Compound  Space group  Case  experiment  Theory  Remark  Result
ZrYLiON2  R3m, no. 160  -  -  AFQMC on cohesion (with the RPA's size correction)  -  cohesive energy by AFQMC 6.30 eV per atom; share of the cohesive energy that comes from correlation 36 %
Nb3N2  C2/c  -  -  r2SCAN  -  net magnetic moment 0.00 μB/atom
Sn2PdCo2  I4/mmm, no. 139  double counting: fixed, bands: r2scan, kelvin: 600  -  r2SCAN+DMFT at 600 K with a fixed double counting, paramagnetic  -  paramagnet's gap by DMFT 0.0 eV; paramagnet's largest lasting local moment along one axis by DMFT 0.78 μB; largest instantaneous local moment along one axis by DMFT 1.54 μB
RhMn2Ti  P4mm, no. 99  -  -  r2SCAN  -  density 7.42 g/cm³; energy above competing phases 40 meV/atom; cohesive energy 4.56 eV/atom; states at Fermi level 0.49 per eV per atom
MoWY2N6  Fm-3m, no. 225  -  -  r2SCAN  -  net magnetic moment 0.00 μB/atom
WTc2O7  I-4m2  j: 0.9, double counting: following, bands: r2scan, kelvin: 600  -  r2SCAN+DMFT at 600 K with J = 0.9 eV  -  magnetic ions' share of the states at the poorer edge of the gap by DMFT, taken as 0 if there is no gap or a wide band sets it 0.00 %
CdFe4V2O12  P63/mmc  -  -  r2SCAN+U  -  bulk modulus 141 GPa
Sm2MoO6  C2/c  -  -  r2SCANh  4f moments left out  net magnetic moment 0.00 μB/atom
InAgSe2  R-3m, no. 166  -  InAgSe2 (I-42d): formation enthalpy = -241.8 kJ/mol  r2SCAN  -  formation energy -0.47 eV/atom
Mn4NbZr (11-23)  R3m, no. 160  -  -  r2SCAN+rVV10  -  surface energy 2.26 J/m2
PmTaBr8  P-1  -  -  r2SCAN+rVV10  -  density 4.26 g/cm³; energy above competing phases 93 meV/atom
TaFe2C  I4/mmm  -  -  r2SCAN with spin-orbit coupling in second variation  -  orbital moment of the most magnetic atom in r2SCAN 0.075 μB